Task: estimate the PBEsol result for Nb substituting for Co in PtCoO2 (space group R-3m) (1 in 7).
Answer: maximum local spin moment 0.234 Bohr magnetons